Simulation summary

Within transition-state theory on rev-vdW-DF2//r²SCAN+rVV10, the ligand transfer F* + HCl → Cl* + HF, which hands Cl to a top Zr atom (originally bonded to 6 F) on β-ZrF₄ (100) surface (1.54 nm² supercell) (remark: r2SCAN+rVV10 missed its lab check on barriers; a barrierless path may exist; the products lie above the transition state) is found to have a log10 of the rate per vacant site in s⁻¹ for barrier crossing from the gas phase, 1 Torr and 150 °C of 1.7, a log10 of the rate per vacant site in s⁻¹ for barrier crossing from the gas phase, 1 Torr and 250 °C of 1.8, a log10 of the rate per vacant site in s⁻¹ for barrier crossing from the gas phase, 1 Torr and 350 °C of 1.9, a common logarithm of the elementary-step rate constant in s⁻¹ at 150 °C, referenced to the adsorbed state of 7.1, a common logarithm of the elementary-step rate constant in s⁻¹ at 250 °C, referenced to the adsorbed state of 8.1 and a common logarithm of the elementary-step rate constant in s⁻¹ at 350 °C, referenced to the adsorbed state of 8.9.
The etch step (*Si)2(*SiH)SiH + HBr(g) → (*Si)2(*SiH)SiBr + H2(g) (HBr replacing H) on Si(100)-(2×1), with one H on each dimer atom (1.18 nm² cell) was studied in transition-state theory on r²SCAN+rVV10 (remark: this method missed its lab check on barriers), where its log10 of the rate per vacant site in s⁻¹ for barrier crossing from the gas phase, 1 Torr and 25 °C equals -13.2, its log10 of the rate per vacant site in s⁻¹ for barrier crossing from the gas phase, 1 Torr and 250 °C equals -6.2, its log10 of the rate per vacant site in s⁻¹ for barrier crossing from the gas phase, 1 Torr and 600 °C equals -2.4, its common logarithm of the elementary-step rate constant in s⁻¹ at 25 °C, referenced to the adsorbed state equals -6.2 and its common logarithm of the elementary-step rate constant in s⁻¹ at 250 °C, referenced to the adsorbed state equals 1.7.
Within transition-state theory on HSE06-D3(BJ)//r²SCAN+rVV10, the reaction O-GaMe2* + NH2 → O-GaMe(CH2)* + NH3 (hydrogen abstraction by a radical; following O-H* + GaMe3 → O-GaMe2* + CH4; the grafted Ga is bonded to one O and one OH of the surface) on (101) surface of α-cristobalite SiO₂ with 4.9 Q³ silanols per nm² (cell area 1.63 nm²) (remark: not checked against measurements; a lower path may exist; depends by tenths of an eV on whether the radical is hydrogen-bonded; depends on whether the radical takes a hydrogen bond) is found to have a base-10 logarithm of the forward reaction rate (s⁻¹ per vacant site) for the gaseous reactant at 1 Torr and 100 °C of 0.9, a base-10 logarithm of the forward reaction rate (s⁻¹ per vacant site) for the gaseous reactant at 1 Torr and 200 °C of 1.3, a base-10 logarithm of the forward reaction rate (s⁻¹ per vacant site) for the gaseous reactant at 1 Torr and 300 °C of 1.5, a base-10 logarithm of the forward reaction rate (s⁻¹ per vacant site) for the gaseous reactant at 1 Torr and 400 °C of 1.8, a decadic logarithm of the unimolecular rate constant (s⁻¹) for reaction of the adsorbed complex at 100 °C of 4.4 and a decadic logarithm of the unimolecular rate constant (s⁻¹) for reaction of the adsorbed complex at 200 °C of 6.1.
The reaction Si-H* + HfCl4 → Si-HfCl3* + HCl (ligand exchange on a hydrogen-ended surface) on 4H-SiC(0001), with one H on each top Si atom (0.98 nm² supercell) was studied in transition-state theory on r²SCAN+rVV10 (remark: not checked against measurements; on the hexagonally stacked one of this polytype's two terraces), where its log₁₀ of the rate of crossing the barrier from the gas, per free site, in s⁻¹, at p = 1 Torr and T = 100 °C equals -33.1, its log₁₀ of the rate of crossing the barrier from the gas, per free site, in s⁻¹, at p = 1 Torr and T = 200 °C equals -25.9, its log₁₀ of the rate of crossing the barrier from the gas, per free site, in s⁻¹, at p = 1 Torr and T = 300 °C equals -21.1, its log₁₀ of the rate of crossing the barrier from the gas, per free site, in s⁻¹, at p = 1 Torr and T = 400 °C equals -17.7, its log k (base 10, s⁻¹) referenced to the adsorbed state, T = 100 °C equals -25.2 and its log k (base 10, s⁻¹) referenced to the adsorbed state, T = 200 °C equals -17.3.
The etch step (*N)2SiF2 + H(g) → (*N)SiF2• + *NH (H• breaking the Si-N back bond, from the N side; once the site has reacted with 1 HF; the site also has a dative bond to *NH2) on β-Si₃N₄(0001) surface with 6.0 NH₂ and 6.0 NH groups per nm² (1.50 nm² supercell) was studied in transition-state theory on r²SCAN+rVV10 (remark: this method missed its lab check on barriers; semilocal DFT tends to lower or remove radicals' barriers), where its log10 of the rate per vacant site in s⁻¹ for barrier crossing from the gas phase, 1 Torr and 25 °C equals -3.2, its log10 of the rate per vacant site in s⁻¹ for barrier crossing from the gas phase, 1 Torr and 250 °C equals 0.2 and its log10 of the rate per vacant site in s⁻¹ for barrier crossing from the gas phase, 1 Torr and 600 °C equals 2.0.
The reaction PH3(g) + H* → PH2* + H2(g) (exchange with a surface group; the two bonds swap partners) at a surface Ge atom on Ge(001)-(2×1):H (2.56 nm² supercell) was studied in transition-state theory on HSE06-D3(BJ)//r²SCAN+rVV10 (remark: not checked against measurements), where its log₁₀ of the rate of crossing the barrier from the gas, per free site, in s⁻¹, at p = 1 Torr and T = 300 °C equals -13.1, its log₁₀ of the rate of crossing the barrier from the gas, per free site, in s⁻¹, at p = 1 Torr and T = 400 °C equals -10.6, its log₁₀ of the rate of crossing the barrier from the gas, per free site, in s⁻¹, at p = 1 Torr and T = 500 °C equals -8.8, its log k (base 10, s⁻¹) referenced to the adsorbed state, T = 300 °C equals -6.3, its log k (base 10, s⁻¹) referenced to the adsorbed state, T = 400 °C equals -3.5 and its log k (base 10, s⁻¹) referenced to the adsorbed state, T = 500 °C equals -1.5.
Within transition-state theory on rev-vdW-DF2//r²SCAN+rVV10, the reaction Si3H8(g) → SiH(SiH3)2* + H* (dissociative adsorption) at the two atoms of one dimer (bare Ge and bare Ge) on clean Si(001)-2×1 (2.36 nm² cell) (remark: r2SCAN+rVV10 missed its lab check on barriers) is found to have a log₁₀ of the rate of crossing the barrier from the gas, per free site, in s⁻¹, at p = 1 Torr and T = 400 °C of 1.1, a log₁₀ of the rate of crossing the barrier from the gas, per free site, in s⁻¹, at p = 1 Torr and T = 600 °C of 0.9, a log₁₀ of the rate of crossing the barrier from the gas, per free site, in s⁻¹, at p = 1 Torr and T = 800 °C of 0.8, a log₁₀ of the rate of crossing the barrier from the gas, per free site, in s⁻¹, at p = 1 Torr and T = 1000 °C of 0.8, a log k (base 10, s⁻¹) referenced to the adsorbed state, T = 400 °C of 7.7 and a log k (base 10, s⁻¹) referenced to the adsorbed state, T = 600 °C of 8.5.
The reaction GaCl3(g) + H* → GaCl2* + HCl(g) (exchange with a surface group; the molecule's Cl atom bonds to the surface group's H atom, and the rest of the molecule stays on the surface) at a surface Ga atom on H/GaN(0001) (H-covered to 0.75 monolayer, 1.05 nm² periodic surface cell) was studied in transition-state theory on RPBE//r²SCAN+rVV10 (remark: not checked against measurements; a lower path may exist), where its log₁₀ of the rate of crossing the barrier from the gas, per free site, in s⁻¹, at p = 1 Torr and T = 700 °C equals -4.1, its log₁₀ of the rate of crossing the barrier from the gas, per free site, in s⁻¹, at p = 1 Torr and T = 900 °C equals -3.0, its log₁₀ of the rate of crossing the barrier from the gas, per free site, in s⁻¹, at p = 1 Torr and T = 1100 °C equals -2.2, its log k (base 10, s⁻¹) referenced to the adsorbed state, T = 700 °C equals 5.2, its log k (base 10, s⁻¹) referenced to the adsorbed state, T = 900 °C equals 6.6 and its log k (base 10, s⁻¹) referenced to the adsorbed state, T = 1100 °C equals 7.6.